Calculated properties

Task: estimate the r2SCAN+rVV10 result for O$_3$ on fluorinated bixbyite Y$_2$O$_3$(111) (9.3 F/nm²) (coverage 0.52 per nm², intact) (remark: the gap nearly closes, so it's sensitive to the cell and method; one of several forms of this termination).
Answer: length of the shortest adsorbate-to-surface O-Y bond 2.40 Å and largest change in oxygen-oxygen bond length on adsorption 0.064 Å